HSE06+D3(BJ) run on Pt2 S1 Se1 Sn1 Te4 in Cm, shear strain of +3% between the [001] and [010] directions finished: theoretical E_gap = 0.00 eV
LDA run on CoPt in P4/nmm finished: theoretical E_gap = 0.00 eV; vs experiment: CoPt (P4/mmm): band gap 0 eV (metallic, no gap)